A-type La2O3, Y(La) center, charge +1, spin 1/2, about C1 symmetry, nucleus: La with 7 O at 2.33 to 2.80 Å, 2.8 Å from the atom with the most spin / PBEsol on HSE06 geometries (remark: the isotropic part lacks core polarization) / isotropic ¹³⁹La hyperfine coupling a -9.80 MHz / axial ¹³⁹La hyperfine coupling b (A∥ = a + 2b) -0.71 MHz